Calculated properties

| compound | system | theory | remark | quadrupole coupling constant C_Q of ¹¹⁵In [MHz] |
|---|---|---|---|---|
| non-crystalline InGaZnO4 | In atom (bonded to 5 O and 1 H; to 5 O without the defect; 1.96 Å from the defect) at interstitial H (charge -1; as H on metal; nearest metals In at 1.8 Å, In at 2.0 Å, Ga at 2.7 Å, Zn at 2.7 Å and Zn at 3.0 Å) | LAK on r²SCAN geometries | such values missed their lab check, which had only other elements; a learned potential made the glass; usually not the lowest form at this charge; includes a lasting rearrangement of the glass | 144 |